Simulation summary

YGaAs2 [Pna21] | DFT (r2SCAN) | density ρ 5.41 g/cc | decomposition energy (negative if stable) 272 meV/atom | cohesive energy (E_coh) 4.04 eV per atom